First-principles data

Calculations on W3MoS6Se2 [P3m1] (-1.5% uniaxial strain along [11-20]) with PBE+D3(BJ) (remark: doubtful) yield an electron band mass of 0.55 m₀.